{"compound": "h-boron nitride", "space_group": "#194", "system": "Al incorporated on the B sublattice paired with O incorporated on the N sublattice, at the measured lattice, charge 0, spin 1/2, about Cs symmetry, nucleus: B with 3 N at 1.47 to 1.51 Å, with the most spin", "method": "HSE06 hybrid DFT", "¹¹B quadrupolar coupling constant CQ [MHz]": 1.72, "quadrupolar asymmetry parameter ηQ": 0.41, "atomic spin population (Voronoi partitioning) [electrons]": 0.289, "spin-up minus spin-down s occupation in the atom's PAW sphere [electrons]": 0.010, "integrated p spin density inside the atomic PAW sphere [electrons]": 0.115}